DFT results

compound	theory	remark	result
amorphous zinc tin hafnium oxide (Sn/(Zn+Sn+Hf) = 0.21, Hf/(Zn+Sn+Hf) = 0.09)	r²SCAN	a learned potential made the glass	static dielectric constant 14.2
amorphous Ge13Sb8Se59S20	r²SCAN+rVV10	a learned potential made the glass	dens. 4.006 g/cc; E-modulus 13.9 GPa; average coordination number 2.36; average bond distance 2.378 Å; formation energy per atom (E_form) -0.0838 eV per atom
amorphous Ge–As–Se (9 at.% Ge, 35 at.% As and 56 at.% Se)	r²SCAN+rVV10	a learned potential made the glass	dens. 4.351 g/cc; E-modulus 15.2 GPa; average coordination number 2.54; average bond distance 2.423 Å; formation energy per atom (E_form) -0.0689 eV per atom
amorphous B70Al30 oxide	r²SCAN+rVV10	a learned potential made the glass	dens. 2.195 g/cc; E-modulus 45.9 GPa; average cation CN 3.47; average bond distance 1.531 Å; formation energy per atom (E_form) -2.70 eV per atom
amorphous silicon yttrium oxide (Y/(Si+Y) = 0.35)	HSE	a learned potential made the glass	calculated E_g (with band tails) 5.79 eV
amorphous SiMgLaON (29.9 at.% Si, 10.1 at.% Mg, 2.1 at.% La, 27.2 at.% O and 30.7 at.% N)	r²SCAN with HSE06's shift	a learned potential made the glass	optical constant n at 633 nm 1.837
amorphous AlHfON (19.3 at.% Al, 19.3 at.% Hf, 49.1 at.% O and 12.3 at.% N)	r²SCAN with HSE06's shift	a learned potential made the glass	calculated optical band gap (Tauc) 4.48 eV; optical constant n at 633 nm 2.027
amorphous tin zinc silicon gallium oxide (Zn/(Sn+Zn+Si+Ga) = 0.3, Si/(Sn+Zn+Si+Ga) = 0.24, Ga/(Sn+Zn+Si+Ga) = 0.15)	r²SCAN+rVV10	a learned potential made the glass	dens. 5.055 g/cc; E-modulus 102 GPa; average cation CN 4.73; average bond distance 1.931 Å; formation energy per atom (E_form) -2.06 eV per atom
amorphous SiBON (31 at.% Si, 3.4 at.% B, 62.3 at.% O and 3.3 at.% N)	r²SCAN+rVV10	a learned potential made the glass	dens. 2.294 g/cc; E-modulus 77.7 GPa; average cation CN 3.89; average bond distance 1.610 Å; formation energy per atom (E_form) -2.81 eV per atom
amorphous SiBaON (35.1 at.% Si, 8.2 at.% Ba, 13 at.% O and 43.6 at.% N)	r²SCAN	a learned potential made the glass	static dielectric constant 9.79
amorphous Ge–Sb–Te (31 at.% Ge, 34 at.% Sb and 35 at.% Te)	r²SCAN with HSE06's shift	a learned potential made the glass	optical constant n at 1550 nm 5.149
amorphous indium gallium hafnium oxide (Ga/(In+Ga+Hf) = 0.37, Hf/(In+Ga+Hf) = 0.09)	r²SCAN with HSE06's shift	a learned potential made the glass	optical constant n at 633 nm 2.039